DFT (r2SCAN) gives a self-trapped electron in Bi4V2O11 (P-1) a trapping energy of 0.38 eV, a level below conduction band of 1.10 eV and a distortion energy of 0.72 eV.
r²SCAN+rVV10 predicts that a self-trapped hole in ordered Ga$_{0.25}$Al$_{0.75}$Sb (P-43m) (remark: no self-trapped carrier was found) has a trapping energy of 0.00 eV.
r²SCAN+rVV10 gives a self-trapped hole in Ba$_2$CaAl$_2$As$_4$ (C2/m) (remark: no self-trapped carrier was found) a trapping energy of 0.00 eV.
DFT (r2SCAN) gives a self-trapped electron in C40 chromium disilicide (P6$_2$22) (remark: no self-trapped carrier was found) a trapping energy of 0.00 eV.
DFT (r2SCAN) predicts that a self-trapped hole in Li$_4$SrP$_2$ (R-3m) (remark: no self-trapped carrier was found) has a trapping energy of 0.00 eV.
DFT (r2SCAN) predicts that a self-trapped hole in okayamalite (Ca$_2$SiB$_2$O$_7$) has a trapping energy of 1.10 eV, a level above valence band of 2.69 eV and a distortion energy of 1.59 eV.
DFT (r2SCAN) gives a self-trapped hole in Cu2Al2TeS3 (C2) (remark: no self-trapped carrier was found) a trapping energy of 0.00 eV.
DFT (r2SCAN) predicts that a self-trapped hole in NaPbB$_5$O$_9$ (P2$_1$/c) has a trapping energy of 1.08 eV, a level above valence band of 2.65 eV and a distortion energy of 1.57 eV.